[PBEsol] inverse Heusler Mn2CoGe, Mg substitutional on Mn (next to 4 Ge and 4 Mn), substitution level 1/16 (remark: doubtful): DOS within ~0.4 eV of EF = 0.703 states/eV per atom, spin polarization ratio near the Fermi energy = 63.87 %, total magnetic moment per cell = 25 μB, maximum site-projected spin moment = 2.782 μB